Crystal; Symmetry; System; experiment; Functional; Result
Ga3AlAs4; Pm; strained +4.5% in shear between [001] and [100]; Ga0.75Al0.25As (alloy, F-43m): band gap = 1.81 eV (film, 300 K, direct, reflectivity); SCAN; calculated minimum direct band gap 0.583 eV
WMoP3As; Cm; -; -; PET-MAD-S 1.6 (machine-learned potential); B_0 155 GPa